Simulation summary

## praseodymium dihydride (111) [Fm$\bar{3}$m]/gallium phosphide (111)B [F$\bar{4}$3m]
r2SCAN+rVV10 results
shortest nearest-neighbor distance across the interface: 3.04 Å
interface dipole (ID): -2.55 eV

## CuScSe$_2$ (C2/m)
r2SCAN meta-GGA results
theoretical VBM–CBM gap: 0.90 eV

## germanium dioxide (10$\bar{1}$0) [P3$_1$21]/aluminum phosphide (110) [F$\bar{4}$3m] interface
r2SCAN+rVV10 with HSE06 band edges results
VBO (GeO$_2$ − AlP): -2.51 eV
CBO (GeO$_2$ − AlP): 0.654 eV

## platinum (100) [Fm$\bar{3}$m] on a hafnium silicate (110) [I4$_1$/amd] substrate
r2SCAN+rVV10 with HSE06 band edges results
remark: this method failed a lab check: a barrier's change between two metals on one substrate
Schottky barrier height for electrons: 2.97 eV
Schottky barrier height for holes: 4.32 eV

## R3m Sb2TeSe2(0001) on R-3c Al2O3(01-12), fit 2
r2SCAN+rVV10 with HSE06 band edges results
VBO (Sb$_2$TeSe$_2$ − Al$_2$O$_3$): 2.97 eV
CBO (Sb$_2$TeSe$_2$ − Al$_2$O$_3$): -4.72 eV

## (331)-oriented Zn$_3$BeSe$_4$ surface (P$\bar{4}$3m)
r2SCAN meta-GGA results
surface energy: 0.61 J m-2

## lanthanum monosilicide contact to zinc telluride (001)
r2SCAN with HSE06 band edges results
remark: this method failed a lab check: a barrier's change between two contacts on one III–V crystal; this method failed a lab check: a barrier's change between two nitrides or other such compounds on Si or Ge
Schottky barrier height for electrons: 0.916 eV
Schottky barrier height for holes: 1.04 eV

## Fm-3m ScSe(100) on Pnnm CaCl2(110)
r2SCAN+rVV10 results
shortest nearest-neighbor distance across the interface: 2.56 Å
interface dipole (ID): -0.351 eV

## Cmce Ga(001) on Fm-3m Cu(111)
r2SCAN+rVV10 results
work of separation: 2.39 J m-2
shortest nearest-neighbor distance across the interface: 2.51 Å
contact potential difference Φ(Ga) − Φ(Cu): -0.721 eV

## ZrSi2 (Cmcm)
r2SCAN meta-GGA results
crystallographic density D$_x$: 4.87 g/cm³
decomposition energy (negative if stable): -4 meV atom⁻¹
cohesive energy: 5.67 eV atom⁻¹
total DOS at the Fermi energy: 0.21 per eV per atom
expt.: density = 4880 kg/m³, or 4.88 g/cm³ (orthorhombic)

## palladium (100) [Fm$\bar{3}$m]/lead titanate (100) [Pm$\bar{3}$m]
r2SCAN+rVV10 results
remark: this method failed a lab check: work of separation
work of separation: 1.80 J m-2

## barium titanate/bismuth scandate heterostructure grown on AgNbO$_3$(001)
a dielectric-dependent hybrid+SOC results
VBO (BaTiO$_3$ − BiScO$_3$): -0.834 eV
theoretical band gap of BaTiO$_3$: 3.20 eV
theoretical band gap of BiScO$_3$: 3.61 eV

## CaI2 on PbI2
r2SCAN+rVV10 results
interface binding energy: 7.61 meV/Å^2
vdW gap width: 3.81 Å
interfacial dipole shift: -0.0126 eV

## 4H-SiC covered by a-Al$_{0.7}$Er$_{0.3}$O$_{1.5}$
r2SCAN with hybrid band edges results
remark: a learned potential made the glass; 4f levels left out
VBO (4H-SiC − Al$_{0.7}$Er$_{0.3}$O$_{1.5}$): 2.60 eV

## ScPt$_3$ (100) [Pm$\bar{3}$m] on a praseodymium oxychloride (001) [P4/nmm] substrate
r2SCAN+rVV10 with HSE06 band edges results
remark: this method failed a lab check: a barrier's change between two metals on one substrate; 4f levels left out
Schottky barrier height for electrons: 2.38 eV
Schottky barrier height for holes: 3.52 eV

## calcium stannate (010) [Pnma]/bismuth oxychloride (001) [P4/nmm]
r2SCAN+rVV10 results
work of separation: 0.545 J m-2
shortest nearest-neighbor distance across the interface: 2.80 Å
interface dipole (ID): 0.751 eV

## strontium yttrium oxide (001) [Pnma]/beryllium selenide (100) [F$\bar{4}$3m] interface
r2SCAN+rVV10 with HSE06 band edges results
VBO (SrY$_2$O$_4$ − BeSe): 1.51 eV
CBO (SrY$_2$O$_4$ − BeSe): 3.48 eV

## P63/mmc Hf(0001) on Fm-3m CaS(100)
r2SCAN+rVV10 results
remark: this method failed a lab check: work of separation
work of separation: 1.11 J m-2

## barium fluoride (111) [Fm$\bar{3}$m]/Na$_3$OCl (100) [Pm$\bar{3}$m], fit 3
r2SCAN+rVV10 results
work of separation: 0.558 J m-2
shortest nearest-neighbor distance across the interface: 2.20 Å
interface dipole (ID): -0.0721 eV

## PtAl (100) [P2$_1$3]/scandium diboride (10$\bar{1}$1) [P6/mmm]
r2SCAN+rVV10 results
work of separation: 2.67 J m-2
shortest nearest-neighbor distance across the interface: 2.20 Å
contact potential difference Φ(PtAl) − Φ(ScB$_2$): 0.743 eV

## ScNiBi (110) [F$\bar{4}$3m]/titanium dioxide (100) [P4$_2$/mnm]
r2SCAN+rVV10 results
work of separation: 1.27 J m-2
shortest nearest-neighbor distance across the interface: 1.92 Å
interface dipole (ID): -1.31 eV

## tungsten carbide (10$\bar{1}$0) [P$\bar{6}$m2]/AlInAs$_2$ (112) [P$\bar{4}$m2] [zincblende (110)]
r2SCAN+rVV10 results
remark: this method failed a lab check: work of separation
work of separation: 1.79 J m-2

## silver (111) [Fm$\bar{3}$m]/zirconia (110) [Pca2$_1$], fit 3
r2SCAN+rVV10 results
remark: this method failed a lab check: work of separation
work of separation: 1.03 J m-2

## strontium molybdate (112) [I4$_1$/a]/lanthanum oxyorthosilicate (100) [P2$_1$/c] interface
r2SCAN+rVV10 with HSE06 band edges results
VBO (SrMoO$_4$ − La$_2$SiO$_5$): -0.521 eV
CBO (SrMoO$_4$ − La$_2$SiO$_5$): -1.58 eV